TaSnSSe3 (Pm) | rVV10 | DOS within ~0.2 eV of EF 0.386 states/eV per atom